Within DFT (PBEsol), Ti3Nb3Au2 (space group R32, #155) is found to have a density of states within about 0.2 eV of the Fermi energy of 0.659 states/eV per atom, a shear modulus (VRH average) of 85.60 GPa, a VRH-averaged elastic modulus E of 221.7 GPa, an elastic constant C11 of 291.2 GPa, an elastic constant C12 of 117.9 GPa and an elastic constant C13 of 133.6 GPa.